First-principles data

Formula & Symmetry & Method & Incompressibility [GPa] \\
\hline
Hf₆ScMgLi₇N₁₂ & C2 & DFT-r2SCAN & 164 \\
NiMg₂Sc & Cmcm & DFT-r2SCAN & 60 \\
Al₂CuPN₄ & Pnma & DFT-r2SCAN & 209 \\
Ni3Sb & I4/mmm & DFT-r2SCAN & 182 \\
Zr3Ga2 & P4/mbm & DFT-r2SCAN & 116 \\
Rb3V5O14 & P31m & DFT-r2SCAN & 42 \\
TiPt2Zn & Pmmn & DFT-r2SCAN & 209 \\
beta-TaON & P21/c & DFT-r2SCAN & 292 \\
AlFe₅B₄ & Pmmm & DFT-r2SCAN & 219 \\
alpha-Pt₂Si & - & DFT-r2SCAN & 228 \\
MnBiO₅ & C2/c & r²SCAN+rVV10 & 35 \\
Zr₂KSe₃S & Cmcm & r²SCAN+rVV10 & 33 \\
Bi₂InZnCs₂ & P-4m2 & r²SCAN+rVV10 & 20 \\
Au₃Fe₁₀Mn₃N₁₄ & R-3m & DFT-r2SCAN & 171 \\
BaCeO₅ & Pmmm & DFT-r2SCAN & 118 \\
W₂In₂O₇ & P2₁/c & r²SCAN+U+rVV10 & 56 \\
Fe₃Ti₂Si & Immm & r²SCAN+rVV10 & 238 \\
Al₃CoO₆ & P2 & DFT-r2SCAN & 260 \\
Ga₂BaSe₃S & Ama2 & DFT-r2SCAN & 31 \\
Ti₁₄Na₃N₁₈ & P-31m & DFT-r2SCAN & 204 \\
MoB₂O₆ & P222₁ & DFT-r2SCAN & 30 \\
CdBeCa₃As₂S₂ & R-3m & r²SCAN+rVV10 & 63 \\
Be₂CaAs₂ & Pnma & r²SCAN+rVV10 & 77 \\
Mo₂Cr₃O₁₂ & Pbcn & DFT-r2SCAN & 61 \\
Ni₂Zr₄N & Fd-3m & DFT-r2SCAN & 155 \\
Zr30BeIn4CBi18 & P31m & DFT-r2SCAN & 101 \\
chalcopyrite-type CuPN₂ & - & r²SCAN+rVV10 & 228 \\
Fe₄B₆O₁₃ & I-42m & r²SCAN+U+rVV10 & 194 \\
Ni26Pt6Ge30BSb & Pm & DFT-r2SCAN & 148 \\
AlTaCl8 & C2/m & r²SCAN+rVV10 & 11 \\
Ta₄C₃N & P6₃/mmc & DFT-r2SCAN & 340 \\
kesterite SnZnCuAgSe₄ & - & r²SCAN+rVV10 & 62 \\